Simulation summary

1. hexagonal Ga1 N1 in P6$_{3}$mc, N primary knock-on atom (PKA), wurtzite structure, bonded to 4 Ga, 192-atom cell at 0 K, kicked about 3° off the line of one of its bonds, away from that neighbour, 68° from pointing at a bonded neighbour, 107° from the c axis, on a line that passes 1.4 Å from the N atom 4.3 Å ahead, one trajectory after a recoil of 17.2 eV: r2SCAN molecular dynamics potential energy relative to the perfect crystal at 291.72 fs 12.23 eV, potential energy relative to the perfect crystal at 439.48 fs 11.38 eV